DFT results

At the r2SCAN level, orthorhombic WCo5 [Cmmm] ((001)-plane biaxial strain: +2.4%, cell clamped out of plane) shows a magnetic moment per atom of 0.98 μB per atom. At the HSE12 level, monoclinic Ru2As3P [Pm] shows a theoretical minimum direct band gap of 1.798 eV and a median optical excitation energy of 4.740 eV. According to PBEsol, trigonal Zr6N6TeS2 [P-31m] has a second-order elastic constant C33 of 254.1 GPa, a second-order elastic constant C44 of 94.47 GPa, a Poisson's ratio ν_H in the Hill approximation of 0.285, a longitudinal acoustic velocity (polycrystalline average) of 6.630 km s⁻¹, a polycrystalline transverse sound velocity of 3.636 km s⁻¹ and a Debye characteristic temperature from elastic data of 489.2 K. At the optB88-vdW level, rhombohedral Zr4VN5 [R-3m] shows a density of states within about 0.2 eV of the Fermi energy of 0.477 states/eV per atom. According to PET-OMAD-S (machine-learned potential), monoclinic Hg4SSe2Te [C2] has a V/N of 29.2 Å³/atom. According to rev-vdW-DF2, rhombohedral Sb8S9 [R-3m] (ε_[1-100] = -2.4%, uniaxial) has an energy difference ΔE with respect to the unstrained lattice of 3.048 meV atom⁻¹ and a stress along the uniaxial loading direction (positive for tension) of -1.594 GPa. According to LDA, hexagonal Ag12Al5Sn [P-62m] has a density of states within about 0.4 eV of the Fermi energy of 0.300 states/eV per atom. According to HSE06, tetragonal Na2ZnSiSe4 [I-42m] has a theoretical electronic band gap of 2.04 eV.